- α-ThSi2-type LaGe2 (I4_1/amd, tetragonal), structure optimized with r2SCAN: LAK Sharvin conductance per unit area through the (001) plane 0.441 ×10¹⁵ S/m², Sharvin conductance per unit area through the (100) plane 0.365 ×10¹⁵ S/m², Sharvin conductance per unit area through the (110) plane 0.395 ×10¹⁵ S/m², Sharvin conductance per unit area through the (101) plane 0.380 ×10¹⁵ S/m², Sharvin conductance per unit area through the (111) plane 0.402 ×10¹⁵ S/m²
- orthorhombic Y3 Zn11 (Immm, orthorhombic), r2SCAN-relaxed structure, a < b < c: LAK Sharvin conductance per unit area through the (111) plane 0.527 ×10¹⁵ S/m²